Crystal	Space group	Case	Method	Remark	ΔE relative to the P-3m1 ordered structure (33% unlike pairs) [meV/atom]
In2AlP3	P-3m1	P3m1 order with 17% unlike pairs	LAK	doubtful: it includes the strain energy of another functional's geometry	6.444